Calculated properties

Crystal; System; Method; Computed VBM–CBM gap [eV]
Ca2YZn3; (110) slab, about 8 Å thick, with Ba for the outermost Ca; MS-B86bl; 0.0